CuSeO3 (copper selenite) [P2_1/m] was studied in r2SCAN+U+rVV10, where its formation energy equals -0.83 eV per atom. When CuSeO3 (orthorhombic, Pbca) is measured, the formation enthalpy is -431.5 kJ/mol (298 K).
Cu2GaHf2InPd2 [P-4m2] was studied in DFT-r2SCAN, where its formation energy equals -0.49 eV per atom.
Br5Rb2Ti [Pmmm] was studied in r2SCAN+U+rVV10, where its formation energy equals -1.72 eV per atom.
As3LaNi4 [P4/mmm] was studied in DFT-r2SCAN, where its formation energy equals -0.60 eV per atom.